## monoclinic ZrO2 (space group P21/c), Ca on Zr's site next to Ta on Zr's site, in its lowest form at each charge
r²SCAN results
remark: not checked against measurements
lowest principal value of the elastic dipole (positive if it expands the crystal) (charge -1, Fermi level at the valence band top): 1.6 eV
middle principal value of the elastic dipole (positive if it expands the crystal) (charge -1, Fermi level at the valence band top): 2.8 eV
highest principal value of the elastic dipole (positive if it expands the crystal) (charge -1, Fermi level at the valence band top): 7.7 eV

## cubic Y2O3, interstitial titanium (Ti_{i}), lowest-energy structure on the migration pathway
r²SCAN results
remark: depends on the cell's size; not checked against measurements
lowest principal value of the elastic dipole (positive if it expands the crystal) (charge +4, Fermi level at the valence band top): 19.6 eV
middle principal value of the elastic dipole (positive if it expands the crystal) (charge +4, Fermi level at the valence band top): 19.6 eV
highest principal value of the elastic dipole (positive if it expands the crystal) (charge +4, Fermi level at the valence band top): 21.4 eV

## Ni, chromium–vacancy pair (Cr_{Ni}–V_{Ni}), lowest-energy structure on the migration pathway
PBEsol results
remark: a rival form or path lies close; the same calculation in RPBE missed its lab check
lowest principal value of the elastic dipole (positive if it expands the crystal): -5.3 eV
middle principal value of the elastic dipole (positive if it expands the crystal): -4.5 eV
highest principal value of the elastic dipole (positive if it expands the crystal): -4.4 eV

## 4H-SiC, boron substitutional on silicon neighboring a sulfur substitutional on carbon (B_{Si}–S_{C}), global-minimum configuration found for each charge state
r²SCAN results
remark: not checked against measurements
lowest principal value of the elastic dipole (positive if it expands the crystal) (charge 0): 3.0 eV
middle principal value of the elastic dipole (positive if it expands the crystal) (charge 0): 4.2 eV
highest principal value of the elastic dipole (positive if it expands the crystal) (charge 0): 6.8 eV